Q: What does DFT (r2SCAN) give for the (001) surface of Y6P2TeSe3 (C2/m) (ending in Te over Y and, on the other side, ending in Y over Se)?
A: The mean surface excess energy per unit area is 0.90 J/m² and the mean tensile surface stress τ (in-plane average) is 1.3 N/m.

Task: estimate the DFT (r2SCAN) result for a (2-10) slab of triclinic Cu2V6O15 (P-1) (terminated by Cu over V6O15).
Answer: E_surf 0.8 J/m²

Q: What does r2SCAN+rVV10 with HSE06 band edges give for N substituting for S in monoclinic TlSbP2S6 (P21) (2a (0.17, 0.41, 0.52), allowed μi giving the lowest defect ΔHf) (remark: further charges may be stable)?
A: The ΔEf(q = +1) with the Fermi energy at the VBM is 1.51 eV and the ΔEf(q = -1) with the Fermi energy at the VBM is 2.61 eV.

Q: What does r2SCAN with HSE06 band edges give for B substituting for Sn in orthorhombic SrCaSn (Pnma)?
A: The emission bandwidth at room temperature for hole capture by a center of charge -1 is 0.22 eV.

Q: What does hybrid DFT (HSE06) give for Sb substituting for Ge in hexagonal Ca3Ge4 (P63/m) (Wyck. 12i, x/a = 0.09, y/b = 0.35, z/c = 0.1)?
A: The (+1/0) charge transition level above the VBM is 0.68 eV and the donor ionization energy (+1/0) is 0.01 eV.

Q: What does r2SCAN+rVV10 give for a (107) slab of anti-K2NiF4-type Ca4Bi2O (terminated by half a layer of CaBi2 over Ca)?
A: The computed surface electronic gap is 0.20 eV.

Q: What does hybrid DFT (HSE06) give for F substituting for S in 1T-zirconium(IV) sulfide (remark: further charges may be stable)?
A: The (+1/0) charge transition level above the VBM is 1.66 eV and the donor ionization energy (+1/0) is 0.02 eV.

Task: estimate the r2SCAN with HSE06 band edges result for Mg substituting for Sc in calcite-type scandium borate (remark: further charges may be stable).
Answer: ZPL (e⁻ capture at q = 0) 4.99 eV, lattice relaxation energy for electron capture by the 0 charge state 1.32 eV, mean phonon energy Eph for capture of an electron by the 0 charge state 91 meV, lower limit of the Huang-Rhys parameter for electron capture at q = 0 14.4, classical barrier for nonradiative electron capture in the 0 charge state 2.57 eV and PL peak position for radiative electron capture by the 0 charge state 3.67 eV

Q: What does hybrid DFT (HSE06) give for C substituting for O in CrVO4-type indium(III) phosphate (site (0, 0.25, 0.06), multiplicity 8, Wyckoff letter f)?
A: The (+2/+1) charge transition level above the VBM is 1.71 eV, the (+2/+1) charge transition level below the CBM is 2.75 eV, the (-1/-2) charge transition level above the VBM is 4.00 eV and the (-1/-2) charge transition level below the CBM is 0.47 eV.

Task: estimate the DFT (r2SCAN) result for a neutral Al vacancy in Ni5Al3 (Cmmm) (site 2b at 0.5 0 0, Al-rich).
Answer: defect formation enthalpy ΔHf 2.5 eV

Q: What does r2SCAN with HSE06 band edges give for the Ti self-interstitial in orthorhombic Ca2TiO4 (Pnma) (remark: further charges may be stable)?
A: The number of unpaired electrons in the +4 charge state is 0.00, the number of unpaired electrons in the +3 charge state is 1, the number of unpaired electrons in the +1 charge state is 3 and the number of unpaired electrons in the 0 charge state is 2.

Task: estimate the DFT (r2SCAN) result for a (100) slab of tetragonal Sc5SiS4 (I4/m) (terminated by ScS over ScS, ScS and ScSi).
Answer: vacuum work function 2.6 eV

Task: estimate the DFT (r2SCAN) result for a random alloy of Sr0.667Ca0.333Ta2O6 (Pnma).
Answer: formation energy from the elements -3.3 eV atom⁻¹

Task: estimate the hybrid DFT (HSE06) result for Mg on Al's site in Sr6YAl(BO3)6 (R-3) (remark: further charges may be stable).
Answer: acceptor ionization energy (0/-1) 0.63 eV and (0/-1) charge transition level below the CBM 6.19 eV

Task: estimate the r2SCAN+rVV10 with HSE06 band edges result for the S self-interstitial in cubic MgHg3S4 (P-43m) (at the allowed chemical potentials that minimize its formation energy) (remark: further charges may be stable).
Answer: midgap formation energy 1.24 eV

Task: estimate the DFT (r2SCAN) result for a (0001) slab of hexagonal Ti5Ga4 (P63/mcm) (terminated by 2 Ti (out of Ti2Ga) over Ti3Ga3).
Answer: vacuum work function 3.3 eV

Task: estimate the DFT (r2SCAN) result for a random mixed crystal of ScxY1−xVO4 (x = 0.625) (I41/amd).
Answer: mixing enthalpy ΔH_mix 9.2 meV atom⁻¹, symmetric Margules parameter W 0.235 eV per shared site, density 3.96 g cm⁻³ and volume in excess of the Vegard's law prediction 0.1 %

Task: estimate the DFT (r2SCAN) result for the neutral B vacancy in orthorhombic magnesium heptaboride (Imma) (8h position, fractional coordinates 0, 0.08, 0.18, under boron-rich conditions).
Answer: formation energy without structural relaxation 4.40 eV and change in total magnetic moment 1 Bohr magnetons

Task: estimate the hybrid DFT (HSE06) result for Li substituting for Be in chalcopyrite BeSiAs2.
Answer: acceptor ionization energy (0/-1) 0.06 eV and (0/-1) charge transition level below the CBM 1.60 eV

Q: What does hybrid DFT (HSE06) give for the F self-interstitial in trirutile lithium hexafluorogermanate?
A: The (+1/0) charge transition level above the VBM is 1.07 eV, the donor ionization energy (+1/0) is 7.74 eV, the acceptor ionization energy (0/-1) is 3.28 eV and the (0/-1) charge transition level below the CBM is 5.54 eV.

Task: estimate the r2SCAN with HSE06 band edges result for Se substituting for P in hexagonal CaIn2P2 (P63/mmc) (at the allowed chemical potentials that minimize its formation energy).
Answer: ΔEf(q = +1) with the Fermi energy at the VBM 0.74 eV

Q: What does r2SCAN with HSE06 band edges give for Ga vacancy in ZnGa3ON3 (P1) (site 1a at 0.5 0.0 0.51, in equilibrium with the phases into which the crystal would decompose) (remark: further charges may be stable)?
A: The midgap formation energy is 6.09 eV.

Q: What does r2SCAN+rVV10 give for the (10-14) surface of SnGeTe2 (R-3m) (ending in SnGeTe2 over SnGeTe2, from the bulk band edges)?
A: The EA is 3.9 eV.

Task: estimate the r2SCAN with HSE06 band edges result for N substituting for O in tetragonal Hf3GeO8 (I-42m) (Wyck. 8i, x/a = 0.21, y/b = 0.21, z/c = 0.41).
Answer: number of unpaired electrons in the +3 charge state 0.00, number of unpaired electrons in the +2 charge state 1, number of unpaired electrons in the +1 charge state 0.00, number of unpaired electrons in the 0 charge state 1 and number of unpaired electrons in the -1 charge state 0.00